{"compound": "tetragonal Hf2Te", "space_group": "P4/nmm", "method": "r²SCAN", "energy of formation [eV/atom]": -0.6}
{"compound": "monoclinic Rb6K12Tm5AuV12O48", "space_group": "C2/m", "method": "r²SCAN", "volume [Å³/atom]": 16}
{"compound": "Sn3SiO4(PO4)2", "space_group": "P1", "method": "r²SCAN", "shear modulus [GPa]": 44, "Young's modulus [GPa]": 105}
{"compound": "monoclinic Na3Ti3Mo4Si4N16", "space_group": "Pm", "method": "r²SCAN", "density [g/cm³]": 4.96, "cohesive energy [eV/atom]": 5.58, "states at Fermi level [per eV per atom]": 0.05}
{"compound": "monoclinic Sc3ThZrCN4", "space_group": "Cm", "method": "r²SCAN", "shear modulus [GPa]": 123, "Young's modulus [GPa]": 303}
{"compound": "tetragonal ThPd5Cd2", "space_group": "P4/mmm", "method": "r²SCAN", "shear modulus [GPa]": 49, "Young's modulus [GPa]": 130}
{"compound": "(01-18)-oriented rhombohedral BaGe(BO3)2 surface", "space_group": "R-3c", "method": "r²SCAN+rVV10", "semilocal electron affinity [eV]": 2.00, "semilocal ionisation energy [eV]": 6.99}
{"compound": "cubic Ca6GeO8", "space_group": "Fm-3m", "method": "r²SCAN", "bulk modulus [GPa]": 116}
{"compound": "Li2O2", "space_group": "P-62m", "method": "r²SCAN", "shear modulus [GPa]": 47, "Young's modulus [GPa]": 119}
{"compound": "monoclinic CaAu2ZrO4", "space_group": "P2/c", "method": "r²SCAN", "volume [Å³/atom]": 16}
{"compound": "cubic Mg4Pd5Sb4", "space_group": "P-43m", "method": "r²SCAN+rVV10", "shear modulus [GPa]": 38, "Young's modulus [GPa]": 100}
{"compound": "tetragonal SmRu2P2", "space_group": "I4/mmm", "method": "r²SCAN", "bulk modulus [GPa]": 153}